α-cristobalite SiO2(101) with 4.9 single silanols per nm², band of the torsion of OH bonded to Si (one mode per cell) at the reacting site before the step Hf-O-H* + GaMe3 → Hf-O-GaMe2* + CH4 (earlier: HfCl4 binds at O-H and loses Cl as HCl, then H2O replaces the grafted group's Cl with OH, releasing HCl (three times)), 1.6 nm² cell / DFT-PBEsol (remark: not checked against measurements) / infrared band strength per cell for out-of-plane polarisation 4.4 km/mol